First-principles data

Formula & Symmetry & Case & Method & Substitution energy [eV] \\
\hline
LaSbTe & #67 & Pb_Sb center, under +0.8% of biaxial strain in the (110) plane (on the ordered crystal's own axes), 1 in 8 & PET-MAD-S 1.6 (machine-learned potential) & 0.57 \\